Computed values

| crystal | system | theory | remark | energy relative to 0.5 rock-salt MgO + 0.5 rock-salt CaO [meV per formula unit] |
|---|---|---|---|---|
| (001) MgO/CaO superlattice in the rock-salt structure | 1:1 cation layers per repeat, no external stress | DFT (PBEsol) | not checked against measurements | 298.4 |